Simulation summary

Compound, System, Functional, Remark, Total EI cross section (12 eV) [Å²], Total EI cross section (15 eV) [Å²], Total EI cross section (20 eV) [Å²], Total EI cross section (30 eV) [Å²], Total EI cross section (50 eV) [Å²], Total EI cross section (70 eV) [Å²]
gaseous GeCl3I, name: trichloroiodogermane, binary-encounter-Bethe (BEB) theory on Hartree-Fock orbitals with an ωB97M-V threshold, not checked against measurements, 0.663, 2.62, 6.86, 12.2, 16.1, 16.5
gaseous RuO2H, name: hydridodioxoruthenium, binary-encounter-Bethe (BEB) theory on Hartree-Fock orbitals with an ωB97M-V threshold, not checked against measurements; Hartree-Fock's electronic state may differ from DFT's, 0.0651, 0.509, 1.81, 4.03, 6.10, 6.80